Simulation summary

Formula, Space group, System, Theory, Remark, Result
m-hafnium oxide, -, "complex of a substitutional La impurity at the Hf site and a substitutional Zr impurity at the Hf site (LaHf–ZrHf), charge 0, spin 1/2, about C1 symmetry, nucleus: O with 1 O at 2.09 Å and 4 Hf at 2.19 to 2.46 Å, 2.09 Å from the atom with the most spin", HSE06, -, atomic p spin population ρ_p (PAW sphere) 0.386 electrons
CO* → C* + O* at the Si-terminated NbSi₂(101̄2) surface covered beforehand by 13.7 Si per square nanometre, -, A = 1.53 nm², rev-vdW-DF2, this method missed its lab check on clean surfaces' barriers; the surface itself rearranges; the layer has a lower arrangement that the search missed, "intrinsic activation energy of the surface step, from the adsorbed reactant 0.84 eV"
amorphous Al₂O₃ surface with an OH density of 7.2 nm⁻², -, "etch step *Al + *OH + HI(g) → *Al-I + H2O(g) (HI turning OH into H2O), cell area 1.11 nm²", r2SCAN+rVV10, "not checked against measurements; a higher saddle may lie on the way; a lower path may exist; one patch of a glass that a learned potential made; other bonds change too; the saddle covers only a later part of the step; the surface is metastable, as it has a lower form", E_a from the initial state of the path 0.03 eV; apparent activation barrier relative to the separated reactants -0.71 eV
a bilayer of HfSSe (S-Hf-Se from the bottom) on ZrS2 in AbC AcB stacking, -, "sites lettered from the bottom, anions in capitals, strained to a common lattice", LDA, not checked against measurements, VBM energy with the top-side vacuum level set to zero -5.811 eV; conduction-band minimum (CBM) measured from the upper-surface vacuum level -5.512 eV
otherwise H-covered Si(111), -, "gain peak (mostly the Si-H stretch of SiH bonded to three Si) in the infrared difference spectrum (after less before, reacting groups only, field normal to the surface, 20 cm-1 line width) of the step SiH2Cl2(g) → SiH2Cl* + Cl* (at two neighbouring top atoms (bare Si and bare Si)), 1.2 nm² cell", r2SCAN+rVV10, the product may have lower forms, vibrational frequency in the harmonic approximation 2178 cm-1
Hf(CH3O)(MeCp)2N adsorbed on Hf/N-terminated HfN(100), -, -, rev-vdW-DF2, -, "shortest adsorbate-surface Hf-Hf bond length 3.58 Å; d_min(O–Hf), adsorbate O to surface Hf 2.23 Å; d_min(N–Hf), adsorbate N to surface Hf 1.94 Å; length of the longest Hf-C bond within the adsorbed species 2.65 Å; longest C-C bond length in the adsorbate 1.50 Å; adsorbate Hf–O bond length 2.17 Å"
gas-phase dissociative ionization e⁻ + Mn(OH)(hfac) → Mn(hfac) + OH⁺ + 2 e⁻, -, hfac: hexafluoroacetylacetonato, B2GP-PLYP-D3(BJ)//ωB97X-D3(BJ), not checked against measurements, minimum energy thermochemically required for the reaction at 0 K 17.23 eV
MoP (molybdenum phosphide), "P6̄m2, no. 187", "Ga diffusion by exchange with a vacancy, P sublattice, paired with V_P, rich limits at the elemental references or the onset of spontaneous vacancy formation, other compounds not considered", r2SCAN, this method missed its lab check; diffusion in real samples may be far faster, diffusion activation energy at the equilibrium vacancy concentration under Mo-rich conditions 3.75 eV; diffusion activation energy at the equilibrium vacancy concentration under P-rich conditions 5.16 eV
isolated Ag adatom on Ir(111) under 3% biaxial compressive strain, -, -, PBEsol, the same calculation in r2SCAN+rVV10 missed its lab check on metal adatoms, energy of adsorption from the free atom (negative for stable adsorption) -2.762 eV
amorphous gallium zinc oxide with an atomic Ga:Zn ratio of 2:1, -, "O atom (bonded to 2 Ga and 1 Zn; 3.20 Å from the defect) at interstitial H (charge +1; as a hydroxyl; nearest metals Zn at 2.3 Å, Ga at 2.4 Å, Ga at 2.9 Å, Zn at 3.0 Å and Ga at 3.1 Å)", r2SCAN, "not checked against measurements; a learned potential made the glass; includes a lasting rearrangement of the glass; without the cell's charged background, about 0.2 eV higher per unit of positive charge; with the core hole its sign may differ", initial-state contribution to the O 1s binding energy shift from the average over O atoms in the defect-free film 0.45 eV; initial-state O 1s core-level binding energy shift relative to the same atom in the defect-free structure -0.04 eV
wurtzite Al₀.₆₇Sc₀.₃₃N(0001) thin-film capacitor with its top and bottom Pt(111) electrodes shorted together, -, "8 cation planes thick, ordered alloy with zigzag chains of the rarer cation, fcc Pt strained to fit the film, abrupt single-domain model, polarized from bottom to top, with one added N atom in the layer of cation plane 5 from the bottom, one per 55 Å², neutral cell", r2SCAN+rVV10, not checked against measurements, "formation energy of the added N, relative to N₂ at 0 K, uncorrected 3.17 eV; electron donation from the defect to the bottom electrode (BE) atoms by Bader partitioning -0.06; defect-induced change in total Bader electron population of the top electrode's host atoms -0.11; Bader charge of the added N -1.32 e"
clean Ta(110) single-crystal surface, -, "ordered monolayer of the amine C8H19N (R-NH2 → RNH2*, R = octyl), 2-molecule cell, 3.72 molecules/nm²", BEEF-vdW on rev-vdW-DF2 geometries, this kind of calculation missed its lab check; such changes were mostly too negative, Φ_coated − Φ_uncoated -2.54 eV
wurtzite zinc oxide, "P6₃mc, no. 186", "complex of a substitutional F impurity at the O site and a missing Zn atom (FO–VZn), μ_tot(q = +1) = 2 μB, μ_tot(q = 0) = 1 μB", DD-r2SCAN + one-dimensional multiphonon theory with HSE06 coupling, "the carrier changes its orbital on the way; from an extrapolated curve; such values missed their lab check badly, and real capture can be far faster", "direct nonradiative multiphonon hole capture cross section at room temperature, initial charge state 0 1.2e-14 cm²"
theta-TaN(0001) terminated by Ta, -, "ordered monolayer of the carboxylic acid C7H6O2 (R-COOH → RCOO* + ½ H2, R = phenyl), 2-molecule cell, 4.48 molecules/nm²", optB88-vdW on rev-vdW-DF2 geometries, "this kind of calculation missed its lab check; such changes were mostly too negative; noisy by about 0.05 eV; a carboxylate has bent over, and binds through its carbon too; a packing with broken molecules is lower, so the layer may not last", Φ_coated − Φ_uncoated -1.62 eV
monoclinic zirconia, "P2₁/c, no. 14", "substitutional Pt impurity at the Zr site (PtZr), charge +2, spin 1, about C1 symmetry, nucleus: Zr with 7 O at 2.06 to 2.26 Å, 4.33 Å from the atom with the most spin", HSE06, "hardly checked against measurements for such a metal; a lower, rearranged state exists; the isotropic part lacks core polarization", ⁹¹Zr anisotropic hyperfine coupling constant b (A∥ = a + 2b) -1.18 MHz
α-cristobalite SiO2(101) with 4.9 single silanols per nm², -, "band of the O-H stretch of hydrogen-bonded OH bonded to Si (one mode per cell) at the reacting site after the step O-H* + Hf(MeCp)2Me(OMe) → O-Hf(MeCp)2Me* + MeOH, 1.6 nm² cell", rev-vdW-DF2, not checked against measurements; the product may have lower forms, IR band intensity per simulation cell (electric field along the surface normal) 190 km/mol
amorphous HfO₂ sandwiched between TaN(001) electrodes with 4.8 additional O atoms/nm², -, Hf atom (bonded to 1 H at 2.00 Å and 5 O at 2.01 to 2.27 Å; bonded to the added H; 3.4 Å into the amorphous HfO2 from the electrode's outer plane) at interstitial H (1.8 Å into the amorphous HfO2 from the electrode's outer plane) in a stack, r2SCAN, "one small model of the interface; the stack has a lower, rebuilt form", Hf Bader charge (ground state) 2.65 e; increase in electron population on the core-hole atom from states within about 1 eV of the Fermi energy 0.42
SiBrI adsorbed on Si-terminated ZrSi₂(021) (axes c < a < b), -, -, RPBE//rev-vdW-DF2, the same calculation in rev-vdW-DF2 missed its lab check, "formation energy (gas-phase reference states: HBr, SiH₄, HI, H₂) -1.75 eV"
IrSi (iridium monosilicide), "Pnma, no. 62", "Na diffusion by exchange with a vacancy, at a Si lattice site with a paired Si vacancy, cell axes ordered b < a < c, rich limits bounded by the pure elements or by spontaneously forming vacancies, no competing compounds included", optB86b-vdW on r2SCAN geometries, the same calculation in r2SCAN missed its lab check; may not be converged with the cell's size; an upper bound; diffusion in real samples may be far faster, diffusion activation energy at the equilibrium vacancy concentration under Ir-rich conditions 2.99 eV; diffusion activation energy at the equilibrium vacancy concentration under Si-rich conditions 4.28 eV
heavily doped GaSb (F-43m) with 3.12% substitution of Ga by Be ([Be] = 5.5×10²⁰ cm⁻³), -, "periodic impurity array (q = 0), undoped r2SCAN+rVV10 latt. params., w/o SOC", r2SCAN, not checked against measurements, E_V − E_F 0.250 eV; CBM position above E_F 0.796 eV
"polar orthorhombic (Pca21) HfO2 with Sr on 6.25% of the cation sites and compensating vacancies on 3.12% of the O sites, with the dopants filling adjacent cation planes in turn, normal to the polar phase's c axis", -, "stress-free, Hf30Sr2O62 cell, uniform polarization reversal with the polar and spacer layers swapping roles", r2SCAN+rVV10, -, transition-state volume per cation 33.98 Å³; calculated bandgap energy (at the transition state) 4.37 eV
interstitial phosphorus just below the platinum (111) surface, -, "2.1 P/nm², most stable site at depth ≤ 2.15 Å", rev-vdW-DF2, -, maximal displacement magnitude among host atoms 0.65 Å; host strain energy E_strain 2.19 eV
MgBr₂ layer stacked antiparallel on ZrSe₂ in the stacking midway between AbC AcB and AbC BaC, -, "registry given bottom first, anions in caps, strained to a shared lattice constant a", HSE06-D3(BJ) on r2SCAN+rVV10 geometries, not checked against measurements, "out-of-plane potential difference (top minus bottom, in vacuum) 80.0 mV"
"stepped silicon (001)-(2×1) surface, rebonded SB edge structure, all other surface sites capped by Cl", -, "reaction H* + H* → H2(g) (recombinative desorption) at two neighbouring rebonded atoms at a step's foot (Si-H and Ge-H), surface supercell of 4.73 nm²", rev-vdW-DF2//r2SCAN+rVV10, r2SCAN+rVV10 missed its lab check on barriers, "ΔE‡ 1.69 eV; activation energy of the reverse reaction starting from the adsorbed products -0.09 eV; E_a,overall incl. desorption (largest energy increase from any state to a later one) 1.89 eV"
4-atom Fe cluster on a single sheet of h-BN, -, "lowest total energy among the structures sampled, no cluster-surface reaction", r2SCAN+rVV10, this method missed its lab check, per-atom dissociation energy of the supported cluster into isolated adatoms 1.73 eV; energy to remove one atom from the cluster as an isolated adatom 2.85 eV; energy per metal atom referenced to the bulk phase of the metal 2.77 eV; energy released per atom on forming the adsorbed cluster from free gas-phase atoms (positive if exothermic) 2.11 eV; ΔE of fission into supported clusters of size 2 and 2 3.63 eV
"acac elimination, SiI₃OC(CH₃)(CHC(CH₃)(O))* → acac* + SiI₃*, on Ni/Si-terminated NiSi(010) (b < a < c axis convention)", -, acac: acetylacetonate, harmonic transition-state theory on optB88-vdW//rev-vdW-DF2, "the same calculation in rev-vdW-DF2 missed its lab check on barriers; a lower, chelated state may have been missed; it probably has a faster way to split; only an estimate, as no saddle converged", log10 of the forward rate constant in s⁻¹ at 200 °C 12.2; log10 of the forward rate constant in s⁻¹ at 300 °C 12.4; log10 of the forward rate constant in s⁻¹ at 400 °C 12.6
(0001) face of 4H-SiC with each surface silicon capped by a single OH group, -, "band of the Si-O stretch of OH bonded to Si (mixed with the bend of OH bonded to Si; motion of the slab's own bonds; 9 modes per cell) at the reacting site after the step O-H* + HfCl4 → O-HfCl3* + HCl, simulation cell of 1.0 nm²", r2SCAN+rVV10, an idealized termination; the product may have lower forms, position of the band's lowest-lying mode in the harmonic approximation 837 cm-1; harmonic vibrational frequency of the band's highest mode 936 cm-1; harmonic IR band position for out-of-plane polarization 900 cm-1; ν̃_harm for in-plane polarised light 884 cm-1
RhCp(CO)2 adsorbed on Rh(211) precovered with 7.9 O per nm², -, A = 1.78 nm², rev-vdW-DF2, "the layer rearranges into a higher form than its reference, and a lower one may exist; an adsorbate's ring lies on the surface, and has nearly left its metal", "shortest adsorbate-surface Rh-Rh bond length 2.60 Å; d_min(C–Rh), adsorbate C to surface Rh 2.01 Å; length of the longest Rh-C bond within the adsorbed species 2.31 Å; adsorbate Rh–H bond length 1.87 Å; adsorbate C–H bond length 1.16 Å; longest C-C bond length in the adsorbate 1.50 Å"
reaction Hf(MeCp)2* → Hf(MeCp)* + (MeCp)* on Si-terminated HfSi(210) (axes b < c < a), -, -, RPBE//rev-vdW-DF2, this method puts whole depositions too far uphill, "reaction energy E_rxn, non-interacting separate adsorbates -0.50 eV"
SiH₂I₂_ads → SiHI₂_ads + H_ads on silicon-terminated Mo₅Si₃(110), -, -, rev-vdW-DF2, it probably has a faster way to split; further bonds break past the saddle, TS Si···H distance (bond cleavage) 1.99 Å; modulus of the imaginary harmonic frequency of the transition structure on a rigid slab 716 cm-1; net QTAIM charge on the adsorbate in the transition state -0.71 e; change in forward activation energy on including zero-point energy -0.12 eV
amorphous indium gallium oxide with an atomic In:Ga ratio of 3:1, -, "O atom (neighbours In at 2.09 Å (which has 5 O), In at 2.15 Å (6 O), In at 2.15 Å (6 O); 3.99 Å from the defect) at interstitial H (charge -1; as H on metal; nearest metals Ga at 1.6 Å, Ga at 2.9 Å, In at 2.9 Å, In at 3.0 Å and Ga at 3.2 Å)", HSE06 on r2SCAN geometries, such values missed their lab check; a learned potential made the glass; usually not the lowest form at this charge, ¹⁷O quadrupolar coupling constant C_Q 1.14 MHz; quadrupolar asymmetry parameter η_Q 0.53
solid Gd(hmds)(C10H9)2 (C10H9 has SMILES Cc1cc2cccc[c-]2c1), -, "molecular crystal, space group P21/c, 4 formula units per primitive cell", r2SCAN-D4//rev-vdW-DF2, the same calculation in rev-vdW-DF2 missed its lab check on differences between like compounds, vibrationless sublimation energy Δ_subE at 0 K 132.0 kJ mol⁻¹; estimated sublimation enthalpy ΔH_sub at 298 K (static ΔE_sub − 2RT) 127.0 kJ mol⁻¹; static sublimation energy (D4 dispersion term only) 97.7 kJ mol⁻¹